Calculated properties

Compound  Symmetry  Case  Functional  Remark  Result  measured
monoclinic Bi1 I1 Se1  P21/m, no. 11  Te_I defect, 1 in 8  HSE06+D3(BJ)  doubtful: a missing or small moment may come from starting with too little spin, or none  calculated largest energy gap near the Fermi level 1.586 eV; total spin moment per cell 0.000 Bohr magnetons; largest local magnetic moment (spin contribution) 0.000 Bohr magnetons  undoped Bi1 I1 Se1 (Pnma): optical gap 1.32 eV (light polarised E perpendicular to c)
triclinic Cs2 Pb1 Se6 Sn1  P1, no. 1  -  DFT-PBEsol  -  ΔH_f -0.58 eV per atom  -
tetragonal Ag1 Au1 Ca6  I4/mmm, no. 139  (100) slab, 10.4 Å film  DFT-PBEsol  -  electron work function 2.87 eV  -
tetragonal La9 Sc1 Sn2  P4/mmm, no. 123  H_i^{0} defect, 24-atom cell  hybrid DFT (HSE06)  -  electronic density of states near the Fermi level (within about 0.4 eV) 0.927 states/eV per atom  -
monoclinic ordered Hf0.5Zr0.5SnS4  P2/m, no. 10  Va_Sn^{0} defect (site 2 of 2), 24-atom cell  r²SCAN+D3(BJ)  -  total spin moment per cell 0.000 Bohr magnetons; largest local magnetic moment (spin contribution) 0.000 Bohr magnetons  -
rhombohedral ordered BaMg1.5Zn0.5  R-3m, no. 166  Va_Ba^{0} defect, 24-atom cell  hybrid DFT (HSE06)  -  electronic density of states near the Fermi level (within about 0.4 eV) 0.718 states/eV per atom  -
Ga5P4Sb  Cm  (010) surface, 7.9 Å film  DFT-PBEsol  -  surface energy per unit area 0.74 J/m^2  -
Sn5S6Se4  Cm  P substituting for Se (site 3 of 4), 1 in 8  SCAN+rVV10  doubtful  total spin moment per cell 0.334 Bohr magnetons; largest local magnetic moment (spin contribution) 0.078 Bohr magnetons  -
orthorhombic Al4 Ge1 O10 Ti1  Amm2, no. 38  Si_Al defect (site 2 of 2), 25% Si  TASK  doubtful  total spin moment per cell 0.143 Bohr magnetons; largest local magnetic moment (spin contribution) 0.437 Bohr magnetons  -
Ti6AlAs2  P31m  neutral Al-on-As antisite, 27-atom cell, from the pure elements  r²SCAN-L  doubtful: it includes the strain energy of another functional's geometry  defect formation enthalpy ΔH_f 2.18 eV  -
Ti4VN4  I4/m  -  DFT (LDA)  -  electronic density of states near the Fermi level (within about 0.2 eV) 0.483 states/eV per atom  -
monoclinic F4 Mg1 Mn1  C2/c, no. 15  (001) slab, 5.5 Å film  DFT (r2SCAN)  -  magnetic moment 0.83 μ_B/atom  -
orthorhombic Au1 Ca6 Pt5  Immm, no. 71  Va_Ca^{0} defect (next to 2 Au, 6 Ca and 6 Pt), 24-atom cell  DFT-PBEsol  -  electronic density of states near the Fermi level (within about 0.4 eV) 0.329 states/eV per atom  -
tetragonal ordered Cd0.4Hg0.4Zn0.2Se  I-4m2, no. 119  (100) slab, 6.4 Å film  r²SCAN+rVV10  -  ionization potential (IP) 5.47 eV  -
orthorhombic N4 Ta2 Y1  Cmcm, no. 63  As_N defect (next to 3 Ta and 2 Y), 1 in 24  hybrid DFT (HSE06)  -  energy of substitution 4.91 eV  -
rhombohedral C2 Ta2 V1  R-3m, no. 166  (11-20) slab, 4.6 Å film  DFT-PBEsol  -  surface energy per unit area 3.64 J/m^2  -
monoclinic ordered Cd0.6Hg0.4S0.6Se0.4  C2, no. 5  (100) slab, 18.8 Å film  DFT-PBEsol  -  surface energy per unit area 0.54 J/m^2  -
trigonal P  P-3m1, no. 164  2D sheet, 3 layers  rev-vdW-DF2  -  energy of cleavage 0.35 J/m^2  -
CaZnSi2N4  I-4  neutral Ca vacancy, 40-atom cell  DFT (r2SCAN)  -  average outward displacement of the defect's nearest neighbors 0.013 Å; greatest distance moved by any host atom 0.397 Å  -
monoclinic C7 Hf3 Nb3 Ti1  Cm, no. 8  Va_C^{0} defect (site 4 of 7), 42-atom cell, from the pure elements  PET-OMAD-S (machine-learned potential)  -  defect formation enthalpy ΔH_f 0.94 eV  -
monoclinic Ag5 Al3  C2/m, no. 12  -  DFT-PBEsol  -  electronic density of states near the Fermi level (within about 0.4 eV) 0.247 states/eV per atom  -
Cs3KNa2As2  C2/m  -  r²SCAN-L  doubtful: the gap is so narrow that the bands may be inverted  orientationally averaged effective hole mass (harmonic average) 1.470 mₑ  -
rhombohedral Au1 Co1 Ir2 La6  R3, no. 146  Rh_Ir defect (next to 1 Au and 6 La), 1 in 6  SevenNet-l3i5 (machine-learned potential)  -  energy of substitution 0.13 eV  -
Sr2AgGeSi2  Fmmm  neutral O interstitial, 24-atom cell, from the pure elements  hybrid DFT (HSE06)  doubtful: it includes the strain energy of another functional's geometry  defect formation enthalpy ΔH_f -3.20 eV  -